DFT results

crystal	space group	theory	ε″ (interband, 3 eV)	ε″ (interband, 5 eV)
Y4Ni2Ge4Bi	C2/m	DFT (r2SCAN)	14	9.0
tetragonal TaRhPd	I4mm, #107	DFT (r2SCAN)	27	12